Computed values

[PET-OMAD-S+D3(BJ) (machine-learned potential)] As3In4P (Cmm2, orthorhombic), +1.2% biaxial strain in the (100) plane (remark: without LO-TO splitting): top zone-centre optical mode = 314 cm-1
[DFT (PBE)] Na2TaOsO6 (R-3) (remark: doubtful: it includes the strain energy of another functional's geometry): formation energy = -1.9 eV/atom